compound; case; method; remark; result
a-In₂O₃; "O atom (of a hydroxyl; neighbours In at 2.23 Å (which has 5 O), In at 2.31 Å (5 O), In at 2.38 Å (5 O); H at 0.980 Å; 0.98 Å from the defect) at interstitial H (charge +1; as a hydroxyl; nearest metals In at 2.6 Å, In at 2.7 Å, In at 2.8 Å, In at 2.9 Å and In at 2.9 Å), spectral broadening 1 eV, measured ZnO peak used as the energy calibration standard"; r²SCAN with half a core hole; "such values missed their lab check; a learned potential made the glass"; "onset of the O K-edge absorption (where the cross-section reaches 0.25 Mb) 533.13 eV; centroid of the O K-edge absorption (over 528 to 548 eV) 539.78 eV; peak energy of the O K-edge absorption (1st of 2 peaks) 535.3 eV; peak energy of the O K-edge absorption (2nd of 2 peaks) 540.2 eV"
amorphous InGaZnO4 (cooled at 270 K/ps); O atom (neighbours Ga at 1.88 Å (which has 4 O), Zn at 1.98 Å (4 O), In at 2.11 Å (5 O)), defect-free, quenched sample 7, 1 eV broadening, energy scale calibrated to ZnO's measured peak; r²SCAN with a full core hole; "such values missed their lab check; a learned potential made the glass"; "onset of the O K-edge absorption (where the cross-section reaches 0.25 Mb) 531.71 eV; centroid of the O K-edge absorption (over 528 to 548 eV) 538.45 eV; peak energy of the O K-edge absorption (1st of 4 peaks) 533.0 eV; peak energy of the O K-edge absorption (2nd of 4 peaks) 536.4 eV; peak energy of the O K-edge absorption (3rd of 4 peaks) 538.4 eV; peak energy of the O K-edge absorption (4th of 4 peaks) 545.1 eV"
amorphous In-Ga oxide (In:Ga = 1:2); "O atom (neighbours Ga at 1.82 Å (which has 4 O), In at 2.11 Å (6 O), In at 2.14 Å (6 O); 3.88 Å from the defect) at an O vacancy (charge 0; the missing O was bonded to 1 In and 2 Ga; nearest metals Ga at 1.6 Å, Ga at 1.8 Å, In at 2.2 Å, Ga at 3.2 Å and Ga at 3.5 Å), 1 eV broadening, energy scale calibrated to ZnO's measured peak"; LAK with a full core hole on r²SCAN geometries; "such values missed their lab check; a learned potential made the glass"; "onset of the O K-edge absorption (where the cross-section reaches 0.25 Mb) 531.94 eV; centroid of the O K-edge absorption (over 528 to 548 eV) 538.56 eV; peak energy of the O K-edge absorption (1st of 3 peaks) 533.9 eV; peak energy of the O K-edge absorption (2nd of 3 peaks) 535.4 eV; peak energy of the O K-edge absorption (3rd of 3 peaks) 539.2 eV"
a-InZnO (In:Zn = 1:2); O atom (neighbours Zn at 1.86 Å (which has 4 O), Zn at 1.90 Å (4 O), Zn at 1.90 Å (4 O)), pristine structure from quench run 6, 1 eV line broadening, absolute energy scale set by the measured peak of ZnO; LAK with a full core hole on r²SCAN geometries; "such values missed their lab check; a learned potential made the glass"; "onset of the O K-edge absorption (where the cross-section reaches 0.25 Mb) 531.45 eV; centroid of the O K-edge absorption (over 528 to 548 eV) 538.40 eV; peak energy of the O K-edge absorption (1st of 3 peaks) 534.1 eV; peak energy of the O K-edge absorption (2nd of 3 peaks) 537.2 eV; peak energy of the O K-edge absorption (3rd of 3 peaks) 539.7 eV"